Computed values

Crystal, Symmetry, Case, experimental value, Method, Result
orthorhombic thallium iron fluoride (TlFeF3), "Cmmm, No. 65", -, -, r²SCAN+U, magnetic moment per atom 0.00 μB/atom
trigonal yttrium ruthenium oxide (YRu2O6), "P-31m, No. 162", -, -, r2SCAN meta-GGA, largest atom-resolved magnetic moment 1.34 μB; saturation magnetisation μ_0M_s 0.00 T; magnetic energy difference ΔE = E_other − E_FM (lowest-energy other order) -13 meV per magnetic atom
trigonal magnesium cadmium oxide (Mg2CdO3), "P-3m1, No. 164", -, -, HSE06 hybrid DFT, magnetic moment per atom 0.00 μB/atom
orthorhombic calcium lanthanum germanide (CaLaGe2), "Amm2, No. 38", -, -, r2SCAN meta-GGA, modulus of elasticity in shear 40 GPa; Young's modulus (Y) 98 GPa
KAlSb4, Pnma, -, -, r²SCAN+rVV10, D_calc 4.66 g cm⁻³; signed distance to the hull of all other phases (positive above) -20 meV/atom; cohesive energy of the solid 2.95 eV/atom
orthorhombic yttrium zirconium nitride (YZr2N2), "Immm, No. 71", (011) face, -, r2SCAN meta-GGA, surface energy per unit area 1.92 J m⁻²
cubic Zr-W compound ZrW7, "Im-3m, No. 229", -, -, r2SCAN meta-GGA, average volume per atom 16.4 Å³ per atom
orthorhombic magnesium vanadium nitride (Mg2VN3), "Cmc2_1, No. 36", gap: G0W0, -, the Bethe-Salpeter equation (on r²SCAN's bands), E_b^BSE (lowest singlet exciton) 0.663 eV; energy offset ΔE of the lowest optically bright exciton from the lowest singlet state 13 meV; energy of the first non-dark singlet exciton relative to the lowest singlet 13 meV; exciton singlet–triplet splitting 168.4 meV
double perovskite Ca2MnReO6, P21/c, -, -, r²SCAN+U, theoretical bandgap 0.00 eV
cubic calcium hafnium oxide (Ca6HfO8), "Fm-3m, No. 225", -, -, r²SCAN+rVV10, "lattice thermal conductivity along the a axis at 300 K from the Boltzmann transport equation with r2SCAN 8.48 W/m-K; lattice thermal cond. κ_latt ∥ b (T = 300 K, r2SCAN, Boltzmann eq.) 8.48 W/m-K; κ_ph ∥ c (300 K, BTE, r2SCAN) 8.48 W/m-K; MFP below which phonons contribute 50% of κ_lat at 300 K (r²SCAN, BTE) 67.3 nm; isotopically pure average lattice thermal conductivity at 300 K (r2SCAN, BTE) 8.58 W/m-K; proportion of heat-carrying phonon scattering due to four-phonon interactions in an r2SCAN BTE calculation at 300 K 3.5 %"
orthorhombic Ta-Cu-Al compound TaCuAl, "Amm2, No. 38", (111) face, -, r2SCAN meta-GGA, surface energy per unit area 2.47 J m⁻²
tetragonal indium selenide (InSe), "I4/mmm, No. 139", -, InSe (layered): band gap 1.29 eV (indirect), HSE06+D3, theoretical bandgap 0.10 eV